DFT results

Compound & Space group & System & Theory & Result \\
\hline
TmVO4 & I41/a & Si on V's site & r²SCAN & room-temperature linewidth of the acceptor emission band 0.66 eV \\
trigonal AlSi$_{34}$BC$_{34}$N$_2$ & P3m1 & Sc dopant on a Si site (ScSi) & r²SCAN & room-temperature linewidth of the acceptor emission band 0.42 eV; Huang–Rhys parameter S of the defect center 4.3 \\
HgPtV2O8 & C2/m & N on O's site & r²SCAN & room-temperature linewidth of the acceptor emission band 0.48 eV; Huang–Rhys parameter S of the defect center 7.3 \\
monoclinic Cu$_2$Zn$_2$O$_3$ & C2 & N dopant on an O site (NO) & r²SCAN & room-temperature linewidth of the acceptor emission band 0.38 eV; Huang–Rhys parameter S of the defect center 39.3 \\
monoclinic Pb$_2$TeO$_5$ & C2/c & Tl dopant on a Pb site (TlPb) & r²SCAN & room-temperature linewidth of the acceptor emission band 0.55 eV; Huang–Rhys parameter S of the defect center 19.5 \\